Computed values

Compound; Space group; System; Theory; Remark; Result
MoS2 (moly disulfide); -; recoil event initiated on the sulfur sublattice, 2H phase, Mo coordination 3, 150 atoms, 0 K, r2SCAN+rVV10 a and c, Miller-Bravais recoil direction [-1 0.04 0.96 0.42], 4° from the nearest bond, impact parameter 0.2 Å relative to the Mo atom 2.4 Å ahead; r2SCAN molecular dynamics; "not checked against measurements; from the kinematics of one head-on collision with a free atom"; "threshold Xe ion energy for any lasting displacement damage 37.6 eV; electron beam energy threshold for any lasting displacement damage 273 keV"
InF3(01-12); -; top In atom (originally bonded to 6 F) carrying 1 OH (the surface has 1 F fewer), 1.17 nm² cell; r2SCAN+rVV10; -; "In Bader charge 2.20 e; total net charge on the ligands (Bader) -0.62 e; outward movement of the In atom -0.05 Å; shortest indium–surface bond length 2.10 Å; number of surface bonds retained by the In atom 5"
adsorbate-free W (110) facet; -; Si atom (bonded to H, and to 3 W of the surface) of intact adsorbed Si2H6, at a coverage of 0.88/nm²; RPBE ΔSCF on r2SCAN+rVV10 geometries; "its lab check passed, but had no case like this; partly dissociated, with a bond stretched by over 18%; at best metastable, as a reacted form is lower"; Si 2p3/2 binding energy (referenced to the Fermi level, calibrated to one measured line) 99.99 eV
product complex of the gas-phase ligand exchange Ni(acac)2 + Al(CH3)2Cl → Ni(acac)Cl + Al(acac)(CH3)2; -; "triplet; acac: acetylacetonate"; ωB97X-D3(BJ); -; "d(Al–O) for the bond formed by the reaction 1.86 Å; Mayer bond order of the Al–O bond formed in the reaction 0.57"
monoclinic (P21/c) ZrO2 with N on 3.12% of the anion sites and Cl on 3.12% of the anion sites; -; stress-free, Zr32O60N2Cl2 cell; r2SCAN; -; "mean static dielectric constant at fixed strain 20.8; minimum principal value of the static relative permittivity tensor at fixed strain 17.4; intermediate principal static dielectric constant (strain-clamped) 21.7; largest principal static dielectric constant at fixed strain 23.4"
bare (111)-oriented Rh; -; band of the rock of CH3 bonded to three Rh (2 modes per cell) at the reacting site after the step InMe3 → InMe2* + Me*, in-plane cell area of 1.0 nm²; rev-vdW-DF2; "not checked against measurements; the product may have lower forms"; infrared intensity per cell for polarization perpendicular to the surface 0.0 km/mol
Si; Fd-3m; interstitial He at the Lomer edge dislocation, Burgers vector 1/2⟨110⟩, line along ⟨110⟩, glide plane (001), core structure: 5/7 ring, one defect per 15.4 Å of line; HSE06 on r2SCAN geometries; "not checked against measurements; the crystal between the cell's cores is strongly sheared"; "lowest-formation-energy charge state in the dislocation core, EF at midgap 0.00 e; equilibrium charge state q in the bulk for EF = E_VBM + Eg/2 0.00 e"
homogeneous gas reaction in which PtCl2(CO)2 oxidatively adds HBr to afford PtHBrCl2(CO)2; -; -; transition-state theory with Eckart tunneling on PW6B95-D3(BJ)//ωB97X-D3(BJ); "the same calculation in ωB97M-V missed its lab check on rates; may be far slower at low pressure"; "log₁₀[k∞(100 °C)/(cm³ molec⁻¹ s⁻¹)] -36.7; log₁₀[k∞(200 °C)/(cm³ molec⁻¹ s⁻¹)] -31.8; log₁₀[k∞(300 °C)/(cm³ molec⁻¹ s⁻¹)] -28.6; log₁₀[k∞(400 °C)/(cm³ molec⁻¹ s⁻¹)] -26.3"
cubic indium monophosphide; #216; defect pair of a sulfur-for-phosphorus substitution and antisite phosphorus on the indium sublattice, charge +1, C3v symmetry, local vibrational mode: the 5th highest of 6 found about its light atoms, shared by the defect's P and S, in a phonon gap; r2SCAN; further local modes may be missing; "KE(defect P)/KE(mode) 0.54; KE(defect S)/KE(mode) 0.12; mode kinetic energy fraction on the largest contributor of the 3 P neighbors 2.27 Å from the defect's P 0.07; 2nd largest fractional contribution to the kinetic energy of the mode among the 3 phosphorus atoms 2.27 Å from the defect's phosphorus atom 0.07; mode kinetic energy fraction on the 3rd largest contributor of the 3 P neighbours 2.27 Å from the defect's P 0.07; angular deviation from ⟨111⟩ of the motion of the phosphorus atom in the defect 1 °"
amorphous Al2O3 between TiN(001) electrodes; -; "Ti atom (bonded to 6 N at 2.01 to 2.26 Å; bonded to the added N; in the electrode's outer plane) at N on O's site (2.1 Å into the amorphous Al2O3 from the electrode's outer plane) in a stack"; r2SCAN ΔSCF; "atoms' shifts narrowly missed their lab check; one small model of the interface; the stack has a lower, rebuilt form"; Ti 2p core-level shift relative to the same atom in the defect-free structure 0.23 eV
wurtzite aluminium nitride; -; defect pair of a carbon-for-nitrogen substitution and a beryllium-for-aluminum substitution, minimum-energy configuration at every charge state; HSE06; not checked against measurements; "relaxation volume in charge state 0 1.0 Å3; strain derivative of the formation energy in charge state 0 under tensile biaxial strain in the (001) plane -39 meV/%; slope of defect formation energy vs. axial tensile strain, uniaxial stress in the [100] direction, q = 0 -14 meV/%"
non-crystalline InGaZnO4; -; "O atom (bonded to 2 In, 1 Ga and 1 Zn; 3.80 Å from the defect) at an O vacancy with one H 2.7 Å away (charge -1; as H on metal; the missing O was bonded to 1 In and 3 Zn; the metals nearest to the vacant site are In at 1.4 Å, Zn at 2.2 Å, Zn at 2.4 Å, Zn at 3.0 Å and In at 3.2 Å)"; LAK on r2SCAN geometries; "such values missed their lab check; a learned potential made the glass; metals trap two of the electrons, and in HSE06 such forms are almost never as stable as charge +1; includes a lasting rearrangement of the glass"; nuclear quadrupole coupling constant C_Q of ¹⁷O 2.22 MHz
(001)-oriented polar orthorhombic Hf0.5Zr0.5O2 (space group Pca2_1) between short-circuited (110)-oriented tantalum electrodes; -; sharp-interface monodomain model, 8 cation planes, ordered alloy supercell, Ta (bcc, Im-3m) strained to the film's in-plane cell, cubic fluorite reference for P; LDA on r2SCAN+rVV10 geometries; the same calculation in HSE06 missed its lab check; "electron Schottky barrier height with polarization pointing away from the interface 0.88 eV; Φn (P pointing toward the interface) 1.43 eV"
Al7BN8; #8; cobalt in an interstitial position, ordered alloy, elemental reference states for all atomic chemical potentials; r2SCAN with HSE06 band edges; "a lower state may be missing; not checked against measurements"; "formation energy (EF = Eg/2) 2.89 eV; lowest-formation-energy charge state at midgap 1 e"
bare (100)-oriented Cu; -; gain peak (mostly the antisymmetric deformation of CH3 bonded to N) in the infrared difference spectrum (after less before, reacting groups only, field normal to the surface, 20 cm-1 line width) of the step SiMe3(NMe2) → SiMe3* + NMe2*, in-plane cell area of 1.0 nm²; r2SCAN+rVV10; "not checked against measurements; the product may have lower forms"; infrared intensity per cell of a single line as high as the gain peak 2.6 km/mol
gaseous MnI(CO)3; -; name: tricarbonyliodomanganese; binary-encounter-Bethe (BEB) theory on G0W0 levels//ωB97X-D3(BJ); "not checked against measurements; a ground state's spin is unsure"; "total ionization cross section at an incident electron energy of 10 eV 0.259 Å²; total ionization cross section at an incident electron energy of 12 eV 1.26 Å²; total ionization cross section at an incident electron energy of 15 eV 2.74 Å²; total ionization cross section at an incident electron energy of 20 eV 5.64 Å²; total ionization cross section at an incident electron energy of 30 eV 10.8 Å²; total ionization cross section at an incident electron energy of 50 eV 15.4 Å²"
Si0.5Ge0.5(100)-(2×1), with one Cl on each dimer atom; -; one impact of a neutral 50 eV Ar atom, incident at 55° from the normal, on a line that passes 1.64 Å from Cl 2.0 Å above the top and 1.44 Å from Cl 1.9 Å above the top, slab at 0 K, depths below the host's highest atom, negative above it; r2SCAN molecular dynamics; one trajectory, not a mean; "ΔPE at 26.8 fs 3.19 eV; ΔPE at 31.2 fs 4.81 eV; ΔPE at 38.9 fs 12.23 eV; ΔPE at 46.4 fs 4.40 eV; ΔPE at 63.3 fs 6.40 eV; ΔPE at 81.2 fs 11.40 eV"
glassy Si4O5N2; -; reaction Si-O + HCl → Si-Cl + H-O of one molecule with one Si-O bond, for one representative 1.61 Å Si–O bond, attacked Si coordinated by 2 O and 2 N, leaving O by 2 Si, Si–O–Si angle 167°; r2SCAN+rVV10; "not checked against measurements; a learned potential made the glass"; reactant complex energy with respect to the isolated molecule and the empty glass 0.47 eV
(100) HfF4; -; "ligand transfer F* + TiCl4 → Cl* + TiFCl3, which hands Cl to a top Hf atom (originally bonded to 6 F; already with 1 Cl in place of as many F), surface area of 1.52 nm² per cell"; RPBE//r2SCAN+rVV10; "r2SCAN+rVV10 missed its lab check on barriers; a lower path may exist; a more strongly bound state lies off this path; the barrier may be largely the molecule's release from another site"; Ea,overall (largest rise from any state to a later one, incl. desorption) 1.95 eV
SiH4* + Cl* → SiH3* + HCl* over Ru(0001) at an Cl precoverage of 5.9 per nm²; -; in-plane cell area 1.02 nm²; RPBE//rev-vdW-DF2; -; reverse reaction barrier with respect to separately adsorbed products 1.17 eV
a-SiO2 (4.1 OH/nm²); -; intact adsorbed HNEt2, at a coverage of 0.69/nm²; r2SCAN on r2SCAN+rVV10 geometries; "one small patch, and a learned potential made the glass; the surface is metastable, as it has a lower form; at best metastable, as a reacted form is lower"; adsorption-induced vacuum level shift ΔE_vac (relative to the surface without adsorbate) -0.26 eV
CpZr(NMe2)3 adsorbate on the otherwise clean Pd(111) surface; -; not dissociated, surface concentration 0.95E14 cm-2; vdW-DF2; "the same calculation in r2SCAN+rVV10 missed its lab check; may include a relaxation of the slab itself"; E_ads (negative for stable adsorption) -1.49 eV
ordered Hf0.5Zr0.5O2; #7; defect pair of an yttrium-for-zirconium substitution and an aluminum-for-hafnium substitution, polar orthorhombic phase, Hf and Zr in alternate (001) planes, charge -1, spin 1/2, about C1 symmetry, nucleus: Y with 7 O at 2.13 to 2.45 Å, part of the defect, 2.45 Å from the atom with the most spin; PBEsol on HSE06 geometries; "this charge is never the stable one; the isotropic part lacks core polarization"; "⁸⁹Y Fermi contact coupling a_iso 0.54 MHz; Y-89 axial HFCC b (A∥ = a_iso + 2b) -0.51 MHz"
H interstitial in amorphous In-Zn-O (In:Zn = 1:2); -; realization no. 7 of the 156-atom cell; r2SCAN + transition-state theory; "a learned potential made the glass; the activation energy is too high, to judge by measurements; corrected for the glass's own relaxation"; "log10 of the defect diffusion coefficient in cm²/s for charge state +1 at 100 °C -14.7; log10 of the defect diffusion coefficient in cm²/s for charge state +1 at 200 °C -12.0; log10 of the defect diffusion coefficient in cm²/s for charge state +1 at 300 °C -10.2; log10 of the defect diffusion coefficient in cm²/s for charge state +1 at 400 °C -8.9"
amorphous mixed oxide of indium, gallium and zinc in the atomic proportions 5:1:6; -; "Ga atom (bonded to 4 O; 2.62 Å from the defect) at interstitial H (charge -1; as a hydroxyl; nearest metals Zn at 2.5 Å, Zn at 2.6 Å, Ga at 2.6 Å, Zn at 2.7 Å and Zn at 3.0 Å)"; LAK on r2SCAN geometries; "such values missed their lab check; a learned potential made the glass; it may ionize in a larger cell; metals trap two of the electrons, and in HSE06 such forms are almost never as stable as charge +1; includes a lasting rearrangement of the glass"; nuclear quadrupole coupling constant C_Q of ⁷¹Ga 20.9 MHz
single Mo adatom at a close-packed Mo(110) step with Co occupying half of the edge sites in alternation; -; -; transition-state theory on PBEsol; "the same calculation in r2SCAN+rVV10 missed its lab check on barriers; the added element's arrangement is assumed; the prefactor is assumed, and may be tenfold off"; "single-path rate of adatom descent at the step via the hopping mechanism at 25 °C 0.55 s⁻¹; single-path rate of adatom descent at the step via the hopping mechanism at 100 °C 190 s⁻¹; single-path rate of adatom descent at the step via the hopping mechanism at 250 °C 140000 s⁻¹; single-path rate of adatom descent at the step via the hopping mechanism at 400 °C 5.7e+06 s⁻¹"
Sc(CH3NCH2)(N(CH3)2) adsorbed on Sc/Si-terminated ScSi(010) (axes c < a < b); -; -; optB88-vdW//rev-vdW-DF2; the same calculation in rev-vdW-DF2 missed its lab check; energy of formation from Sc(s), CH4(g), NH3(g) and H2(g) 0.65 eV
interstitial H defect in the near-interface region of an amorphous HfO2/monolayer WSe2 stack; -; 5.6 Å into the amorphous HfO2 from interface 2, bonded to 1 O at charge +1, bonded to 3 Hf at charge -1, Fermi level at the VBM of monolayer WSe2, against H2 molecules; HSE06+D3(BJ); "one site in one model; not checked against measurements"; "formation energy (q = +1) -0.99 eV; formation energy (q = 0) 2.50 eV; formation energy (q = -1) 2.25 eV"
cation-codoped polar orthorhombic ZrO2 containing Ba (3.12% of cation sites) and Nb (6.25% of cation sites); -; fully relaxed, one Zr29Nb2BaO64 SQS, uniform switching through the tetragonal P4_2/nmc structure; HSE06 on r2SCAN+rVV10 geometries; -; calculated Eg (at the transition state) 4.68 eV
hydroxylated monoclinic HfO2(-111), with 2.3 terminal OH, 2.3 bridging OH and 2.3 H2O per nm²; -; one impact of a neutral 50 eV Ar atom, incident along the normal, aimed at a point 0.1 Å from the highest Hf atom, on a line that passes 1.78 Å from O 1.0 Å below the top and 0.10 Å from Hf 2.1 Å below the top, slab at 0 K, at the moment of the greatest force on the projectile; r2SCAN molecular dynamics; "the pseudopotentials make the closest collision's repulsion too high; one trajectory, not a mean"; "total force on the impinging particle 145.5 eV/Å; separation between the projectile and its nearest Hf neighbour 1.38 Å; depth of the impinging particle referenced to the topmost atom of the host (positive downwards) 0.78 Å"
baddeleyite (zirconium(IV) oxide); -; defect pair of a chlorine-for-oxygen substitution and a calcium-for-zirconium substitution, charge -2, spin 1/2, on the O site with 3 Zr at a mean 2.09 Å, about C1 symmetry, nucleus: Zr with 7 O at 2.07 to 2.29 Å, 3.11 Å from the atom with the most spin; DD-PBE0 on HSE06 geometries; not checked against measurements; quadrupolar coupling constant of ⁹¹Zr 11.4 MHz
CuAu-I ordered In0.5Ga0.5As; #115; sulfur-for-arsenic substitution, ordered alloy, lowest-energy configuration for each charge state; DD-r2SCAN; not checked against measurements; "ΔV_rel (q = +1, EF = EV) -1.6 Å3; relaxation volume for q = +1, EF at the CBM 14.3 Å3; dΔE_f/dε for (001) in-plane biaxial strain (positive in tension), q = +1, εF = 0 at the VBM -29 meV/%; min. dE_f/dε over orientations (uniaxial stress ∥ [100], tetragonal cell, tensile ε > 0, q = +1, EF = E_VBM) -20 meV/%; formation energy change per unit tensile strain under uniaxial stress along [100] (tetragonal axes), highest value over orientations, q = +1, EF at the valence band maximum -9 meV/%"